Simulation summary

* MgHgZnTe3 (space group Cm), (010) facet, 6.7 Å slab: BEEF-vdW computed band gap 1.58 eV
* TiV5 (space group P2/m): SOGGA computed band gap 0.00 eV
* SrCuRhSb2 (space group P4/nmm), (100) facet, 9.1 Å slab: r²SCAN computed band gap 0.00 eV
* MgZn2S2Te (space group Imm2), (010) facet, 10.2 Å slab: HSE computed band gap 2.13 eV
* CaC2N2S2 (space group C2/c): HSE computed band gap 4.59 eV
* TaAu5 (space group C2/m), (100) facet, 6.0 Å slab: HSE computed band gap 0.00 eV
* Ag2HgSiSeTe3 (space group Cm), (010) facet, 13.1 Å slab: GGA-PBEsol computed band gap 0.72 eV
* SrMg2Pt (space group R3m), (11-20) facet, 6.9 Å slab: GGA-PBEsol computed band gap 0.00 eV
* Mg7In2Ga2 (space group C2/m), (100) facet, 10.3 Å slab: HSE computed band gap 0.00 eV
* Zr2Ti2CrN5 (space group I4mm): AM05 (remark: not the ground state) computed band gap 0.00 eV
* ZrPd2Si2 (space group Cmc2_1): rev-vdW-DF2 computed band gap 0.00 eV
* Al3SbAs2 (space group Imm2): GGA-PBEsol computed band gap 0.95 eV
* L12 TaRh3 (space group Pm-3m), (111) facet, 8.9 Å slab: optPBE-vdW computed band gap 0.00 eV
* K2Pd3Se4 (space group Fmmm), (110) facet, 10.9 Å slab: HSE computed band gap 0.00 eV
* Sr2CoTcO6 (space group I4/m), (100) facet, 5.5 Å slab: HISS (remark: not the ground state) computed band gap 2.24 eV
* ZrNbNiP (space group P2_1/m), (010) facet, 8.9 Å slab: HSE computed band gap 0.00 eV